First-principles data

PET-OMat-S (machine-learned potential) run on platinum nickel germanide PtNiGe2 in Pmn21, No. 31, (100) surface plane, film 3.7 angstroms in thickness finished: surface energy = 0.8 J/m2